Computed values

We ran MACE-MPA-0 (machine-learned potential) on Fe2Mn (space group C2/m, monoclinic) and found that its shear modulus (Hill average) is 89.85 GPa, its Young's modulus (Hill average) is 218.4 GPa, its Poisson's ratio (Hill average) is 0.216, its longitudinal speed of sound in a polycrystal is 5.352 km/s, its transverse speed of sound in a polycrystal is 3.222 km/s and its elastic Debye temperature is 482.1 K.
When SnPbS2 (space group P4/nmm) (on the lattice of SnPbSe2) is calculated with DFT (PBE), the calculated smallest direct gap is 0.603 eV.
We ran DFT (PBEsol) on SnSrN2 (space group P4/nmm, tetragonal) (external pressure of 20 GPa) (remark: doubtful) and found that its hole mass (harmonic mean over directions) is 0.891 m_e.
When Al2GaInP4 (space group Pm, monoclinic) (-0.75% uniaxial deformation along [010]) is calculated with r2SCAN meta-GGA, the calculated band gap is 1.87 eV.
When PdPtGeSi (space group Cc, monoclinic) is calculated with PET-OMAD-S (machine-learned potential), the formation energy is -0.61 eV/atom.
We ran r2SCAN meta-GGA on TiHfN2 (space group P4/mmm, tetragonal) and found that its density of states within about 0.2 eV of the Fermi level is 0.400 states/eV per atom, its mean Fermi velocity is 7.541 10⁵ m/s, its shear modulus (Hill average) is 180.6 GPa, its Young's modulus (Hill average) is 446.5 GPa, its elastic constant C11 is 517.5 GPa and its elastic constant C12 is 199.9 GPa.
When Nb2TaN3 (space group Immm, orthorhombic) is calculated with revPBE (remark: doubtful: it includes the strain energy of another functional's geometry), the formation energy is -0.80 eV/atom.
We ran DFT-LDA on rock-salt AgCl and found that its static dielectric constant is 11.5. Experimentally, it has a static permittivity of 12.3 (at 2 MHz).
When Cr3Ge (space group Pm-3m, cubic) is calculated with DFT (PBEsol), the formation energy is 0.12 eV/atom.
When Ni2Si (space group P63/mmc) (on the lattice of Ni2Ge) is calculated with r2SCAN meta-GGA, the mean distance to the nearest neighbour is 2.371 Å and the mean distance from the Si site to its 11 nearest neighbours is 2.513 Å.
When W2CaBaS6 (space group P4/mmm, tetragonal) is calculated with DFT (PBE), the volume is 21.7 Å³/atom.
When HfZrBa2O6 (space group Fm-3m, cubic) is calculated with DFT (PBEsol), the mean electron effective mass is 0.48 m_e.
We ran DFT (PBEsol) on GaCu3Ni3Ta (space group Pmmm, orthorhombic) (-1.6% uniaxial deformation along [100]) and found that its volume is 12.0 Å³/atom.
When SrNa4S2F2 (space group P4/mmm, tetragonal) is calculated with PBE+D4, the mean electron effective mass is 0.52 m_e.
We ran DFT (PBEsol) on In5P2AsSb2 (space group Cm) and found that its volume is 29.4 Å³/atom.
When Ga4ZnCdO8 (space group F-43m, cubic) is calculated with MACE-MPA-0+D3(BJ) (machine-learned potential), the bulk modulus is 165 GPa.
We ran r2SCAN meta-GGA on MgZnAl4O8 (space group Cm) (-0.75% biaxial strain in the (001) plane) and found that its longest distance from Al to its first shell of neighbours is 2.017 Å and its strain normal to the (001) plane is 0.792 %.
When SiO2 (space group Imma, orthorhombic) is calculated with HSE06@PBE, the calculated band gap is 7.18 eV. In the lab, SiO2 (phase not stated) shows a band gap of 9.0 eV (300 K).
When HfZrSiPd (space group Pm) is calculated with rev-vdW-DF2, the volume is 18.3 Å³/atom.
We ran PET-OMat-S (machine-learned potential) on RuCoPdSi6 (space group P3m1) and found that its formation energy is -0.33 eV/atom.
When YSe (space group Fm-3m, cubic) (lattice fixed to that of YTe) is calculated with DFT-LDA (remark: without LO-TO splitting), the highest zone-center phonon frequency is 140 cm-1.
We ran SCAN on ZrHfO4 (space group R-3m, rhombohedral) (external pressure of 6 GPa) and found that its mean electron effective mass is 0.90 m_e.
When Ni3Cr (space group R-3m, rhombohedral) is calculated with r2SCAN meta-GGA, the calculated band gap is 0.00 eV.
When In3AsSb2 (space group P3m1, trigonal) is calculated with PET-OMat-S (machine-learned potential), the formation energy is -0.14 eV/atom.